Computed values

Calculations on CuAl2SeTe3 in P1, no. 1 with PBEsol yield a formation energy from the elements of -0.3 eV atom⁻¹.

With PBEsol, we obtain for SrAgPO4 in I-4, no. 82 a formation energy from the elements of -2.1 eV atom⁻¹.

With HSE06, we obtain for KAgH3 in I4/mmm a formation energy from the elements of 0.0 eV atom⁻¹.

With HSE06, we obtain for SrMg5Pd2 in Immm, no. 71 a formation energy from the elements of -0.5 eV atom⁻¹.

With r²SCAN, we obtain for CaAg2Se2 in P-3m1, no. 164 a formation energy from the elements of -1.0 eV atom⁻¹.

With HSE06, we obtain for ZrPt6Si4 in P-6m2, no. 187 a formation energy from the elements of -0.9 eV atom⁻¹.

With PBEsol, we obtain for W4C2SiGe in P-6m2, no. 187 a formation energy from the elements of 0.0 eV atom⁻¹.

Calculations on TiAlB4 in P6/mmm, no. 191 (m/n superlattice, m = 1, n = 1) with LDA yield a formation energy from the elements of -0.5 eV atom⁻¹.

Calculations on Cd3ZnO4 in R3m, no. 160 with LDA (remark: doubtful: it includes the strain energy of another functional's geometry) yield a formation energy from the elements of -1.3 eV atom⁻¹.

With PET-OMAD-S (machine-learned potential), we obtain for Ga4AlInAs2Sb4 in C2, no. 5 a formation energy from the elements of -0.2 eV atom⁻¹.

With SCAN, we obtain for PtPdZn in I4mm, no. 107 a formation energy from the elements of -0.5 eV atom⁻¹.

Calculations on MoCu4Al3 in P4/mmm, no. 123 with r²SCAN+rVV10 yield a formation energy from the elements of -0.1 eV atom⁻¹.

Calculations on Cs6AgAuO2 in P-6m2, no. 187 with SevenNet-0 (machine-learned potential) yield a formation energy from the elements of -0.7 eV atom⁻¹.

With r²SCAN+rVV10, we obtain for WNi2 in Immm, no. 71 a formation energy from the elements of 0.0 eV atom⁻¹.

With GAM, we obtain for Ti4W in I4/m, no. 87 a formation energy from the elements of 0.1 eV atom⁻¹.

With r²SCAN, we obtain for Mn2Hg2SeTe3 in P3m1 (remark: not the ground state) a formation energy from the elements of -0.4 eV atom⁻¹.

Calculations on In2Ga2P3Bi in Cmm2, no. 35 with r²SCAN yield a formation energy from the elements of -0.2 eV atom⁻¹.

Calculations on BaSrAg2Te2F2 in P4mm, no. 99 with PBEsol yield a formation energy from the elements of -2.0 eV atom⁻¹.

With SCAN+rVV10, we obtain for Ga3Al2As2Sb3 in R3m a formation energy from the elements of -0.3 eV atom⁻¹.

With vdW-DF-cx, we obtain for RbKO in F-43m, no. 216 a formation energy from the elements of -1.3 eV atom⁻¹.

Calculations on Zr4PdAu in I422, no. 97 with RPA@r²SCAN yield a formation energy from the elements of -0.4 eV atom⁻¹.

With optB88-vdW, we obtain for Ba3GaO4F in I4/mcm, no. 140 (remark: doubtful: it includes the strain energy of another functional's geometry) a formation energy from the elements of -3.0 eV atom⁻¹.

With AM05, we obtain for Ca5NbO6 in C2/m a formation energy from the elements of -2.7 eV atom⁻¹.

With LDA, we obtain for Cs2Cd2SnTe4 in C2/m, no. 12 (remark: doubtful: it includes the strain energy of another functional's geometry) a formation energy from the elements of -0.6 eV atom⁻¹.